Calculated properties

Crystal	Space group	System	Functional	Remark	Result
ZrPd2Au	I4/mmm	at 20 GPa	DFT-PBEsol	-	density of states within about 0.2 eV of the Fermi level 0.296 states/eV per atom; mean Fermi velocity 6.277 10⁵ m/s
Mg2AuInSe4	Cm	-	WC	-	density of states within about 0.2 eV of the Fermi level 0.068 states/eV per atom
fluorite-type PtGa$_{2}$	-	-	DFT-HSE06	-	density of states within about 0.2 eV of the Fermi level 0.318 states/eV per atom; mean Fermi velocity 12.78 10⁵ m/s
TaNbCu₃Al₃	P4mm, No. 99	+3% equibiaxial strain in (001), other strain components zero	DFT-PBEsol	-	density of states within about 0.2 eV of the Fermi level 0.538 states/eV per atom; energy relative to the unstrained cell 25.11 meV/atom; mean in-plane stress, positive in tension 8.584 GPa
TaCr$_{2}$	Fd-3m	+1.5% biaxial strain parallel to (111)	DFT-HSE06	-	density of states within about 0.2 eV of the Fermi level 0.535 states/eV per atom; energy relative to the unstrained cell 7.322 meV/atom; mean in-plane stress, positive in tension 5.757 GPa
L12 TaIr$_{3}$	Pm-3m	pressure: 8 GPa	DFT-PBEsol	-	density of states within about 0.2 eV of the Fermi level 0.349 states/eV per atom; mean Fermi velocity 6.296 10⁵ m/s
Ba2AuIn3	Cm	+3% biaxial strain in the (001) plane, other dimensions held	DFT-PBEsol	-	density of states within about 0.2 eV of the Fermi level 0.728 states/eV per atom; energy relative to the unstrained cell 14.46 meV/atom; mean in-plane stress, positive in tension 2.445 GPa
RhPd	P4/mmm	using the RhNi cell parameters	vdW-DF2	-	density of states within about 0.2 eV of the Fermi level 1.473 states/eV per atom; mean Fermi velocity 3.923 10⁵ m/s
W8Hg	I4/mmm	on the lattice of Ta8Hg	DFT-r2SCAN	-	density of states within about 0.2 eV of the Fermi level 0.792 states/eV per atom
Ba$_{2}$YZrO$_{6}$	C2/m	-1.2% biaxial strain parallel to (001)	GAM	-	density of states within about 0.2 eV of the Fermi level 1.032 states/eV per atom; energy relative to the unstrained cell 3.128 meV/atom; mean in-plane stress, positive in tension -2.242 GPa
Ge3C	P-3m1	on the lattice of Si3C	DFT-r2SCAN	-	density of states within about 0.2 eV of the Fermi level 0.164 states/eV per atom
ZrAuInSn	Pmmm	-	SCAN	-	density of states within about 0.2 eV of the Fermi level 0.362 states/eV per atom; mean Fermi velocity 6.507 10⁵ m/s
ZrPtCoZn	I-4m2	-	TPSS	-	density of states within about 0.2 eV of the Fermi level 0.331 states/eV per atom; mean Fermi velocity 4.750 10⁵ m/s; spin polarisation near the Fermi level 81.00 %; largest spin moment on one atom 1.150 μB
Ni2AuCd	P4/mmm	-0.5% uniaxial strain along [100]	DFT-HSE06	-	density of states within about 0.2 eV of the Fermi level 0.371 states/eV per atom; mean Fermi velocity 6.510 10⁵ m/s; energy relative to the unstrained cell 0.077 meV/atom; uniaxial stress, positive in tension -0.428 GPa
CaMgYWO$_{6}$	Cm	-	DFT-PBEsol	-	density of states within about 0.2 eV of the Fermi level 0.489 states/eV per atom
Sc$_{2}$Ru$_{3}$Ga	Cmmm	using the Sc$_{2}$Ru$_{3}$Sn cell parameters	WC	-	density of states within about 0.2 eV of the Fermi level 1.019 states/eV per atom
Ti$_{2}$V$_{3}$Cr	R-3m	-	DFT-r2SCAN	-	density of states within about 0.2 eV of the Fermi level 1.526 states/eV per atom
PdNiSi2	P4/mmm	on the lattice of PdNiGa2	WC	-	density of states within about 0.2 eV of the Fermi level 0.410 states/eV per atom; mean Fermi velocity 6.480 10⁵ m/s
Pb3SiGe4	R3m	-	vdW-DF-cx	-	density of states within about 0.2 eV of the Fermi level 0.303 states/eV per atom
MgAu$_{3}$	I4/mmm	-	HISS	-	density of states within about 0.2 eV of the Fermi level 0.235 states/eV per atom; mean Fermi velocity 14.65 10⁵ m/s
Ca$_{3}$In$_{2}$Sn	Cmmm	-	DFT-r2SCAN	doubtful	density of states within about 0.2 eV of the Fermi level 0.295 states/eV per atom
Hf$_{2}$PdSi$_{2}$	Immm	pressure: 3 GPa	DFT (LDA)	-	density of states within about 0.2 eV of the Fermi level 0.526 states/eV per atom
HfTaSi	P4/nmm	-	DFT-PBEsol	-	density of states within about 0.2 eV of the Fermi level 0.410 states/eV per atom; Drude plasma energy (mean over directions) 4.279 eV; Drude plasma energy (in the basal plane) 4.848 eV; Drude plasma energy (along c) 2.817 eV; resistivity times mean free path, ρλ (mean over directions) 16.57 10⁻¹⁶ Ω m²; resistivity times mean free path, ρλ (in the basal plane) 13.53 10⁻¹⁶ Ω m²
CaIrAs	P-6m2	-	DFT-HSE06	-	density of states within about 0.2 eV of the Fermi level 0.471 states/eV per atom; mean Fermi velocity 6.114 10⁵ m/s